Simulation summary

Compound  Symmetry  System  Functional  Remark  Result  experiment
CsCl-type YAl  -  -  r2SCAN  -  average volume per atom 23 Å³/atom  -
Sc3AsTe  P21/m  -  PBEsol  -  average volume per atom 22 Å³/atom  -
Pt₂Pd₇  P6̄2m, hexagonal  -  PBEsol  -  lowest Γ-point phonon frequency excluding acoustic modes (imaginary reported as negative) -26.00 cm-1  -
SrMg2O3  Immm  -  r2SCAN+D3(BJ)-ATM  -  calculated lowest direct band-gap energy E_dir 4.141 eV  -
Hf₃Se  I4̄, tetragonal  -  PBEsol  -  DOS near EF (about ±0.4 eV) 0.679 states/eV per atom  -
Y3Sc2Al2N7  C2/m  As substituting for N (next to 3 Al and 3 Y), 1 in 21  PBEsol  -  unit cell dimension a 5.659 angstrom; unit cell dimension b 3.269 angstrom; c lattice constant 18.49 angstrom; ⟨d⟩ from the doped site to its 6 NNs 2.584 angstrom; per-atom volume change ΔV/V0 4.107 %  -
Zr6Ru5Pd  Immm  -  vdW-DF3-opt2  -  DOS near EF (about ±0.4 eV) 0.600 states/eV per atom  -
Ir₃ZnGa₂(110) surface  P4/mmm, tetragonal  t_film = 6.4 Å  TM  -  work function Φ 5.1 eV  -
K2NaCrH6  Fm-3m  -  r2SCAN  -  average volume per atom 13 Å³/atom  -
Ba₈SnGe₃P₈  P1, triclinic  -  r2SCAN  -  enthalpy of formation -1.0 eV per atom  -
aluminum arsenide  -  -  SCAN  -  calculated bandgap 1.7 eV  band gap 2.15 eV (zinc blende, 300 K, indirect)
MgAl₂Se₄  I4̄2m, tetragonal  substitutional P on the Se site, substitution level 1/20  LDA  doubtful: it includes the strain energy of another functional's geometry  energy of substitution 2.1 eV  -
Cu₂ZnGeTe₄  I4̄2m, tetragonal  substitutional Nb on the Cu site, substitution level 1/8  HSE06  doubtful: it includes the strain energy of another functional's geometry  energy of substitution 1.8 eV  -
Sc₅Rh₆Ga  Immm, orthorhombic  neutral Sc vacancy (site 3 of 3), 24-atom host supercell  TPSS  -  DOS near EF (about ±0.4 eV) 0.344 states/eV per atom  -
Cd₂SeTe  I4̄2d, tetragonal  substitutional S on the Te site, substitution level 1/8  DD-RSH-CAM  doubtful  calculated largest Eg near the Fermi energy 1.485 eV  -
trigonal Se  P3121  Mo substituting for Se, 5.56% Mo  BEEF-vdW  -  net spin magnetisation per cell 1.995 Bohr magnetons; maximum atom-resolved spin moment 1.341 Bohr magnetons  -
Zn₂AlGa₃Se₈  R3̄m, rhombohedral  -  GAM  -  modulus of rigidity (Hill average) 21.33 GPa; Hill-averaged Young's modulus 56.16 GPa; highest Γ-point phonon frequency of the simulation cell 279.2 cm-1; formation energy referenced to the Fd3̄m phases of ZnGa₂Se₄ and ZnAl₂Se₄ 1.97 meV atom⁻¹; Hill-averaged Poisson ratio 0.317; longitudinal wave speed cL in a polycrystal 3.977 km s⁻¹  -
HfTi₄C₂N₃(110) surface  I4mm, tetragonal  t_film = 6.5 Å  r2SCAN  -  γ_surf 1.6 J m⁻²  -
Mg₃CdTi₄N₈  P1, triclinic  -  r2SCAN  doubtful: the cell and its end members may not have kept one structure  formation energy referenced to the Pna21 phases of CdTiN₂ and MgTiN₂ 35.02 meV atom⁻¹  -
Ca₂Rh₄InGa₃  P4̄m2, tetragonal  neutral Rh-on-Ga antisite defect (5-fold site), 30 atoms per supercell, pure elements as reference  r2SCAN  doubtful  formation energy E_f 2.5 eV  -
MgAg₈In₂(100) surface  C2/m, monoclinic  t_film = 14.3 Å  r2SCAN  -  DOS near EF (about ±0.2 eV) 0.337 states/eV per atom  -
HfTiAl₂  P4/mmm, tetragonal  substitutional Na on the Hf site, substitution level 1/8  PBEsol  -  DOS near EF (about ±0.4 eV) 0.803 states/eV per atom  -
L12 Ni₃Ge  -  substitutional Rh on the Ge site, substitution level 1/8  PET-OMat-S (machine-learned potential)  -  energy of substitution 1.8 eV  -
NiAl₈  I4/mmm, tetragonal  neutral Al vacancy (next to 11 Al and 1 Ni), Ni-rich case, periodic cell with 27 atoms  PBEsol  doubtful  formation energy E_f 0.8 eV  -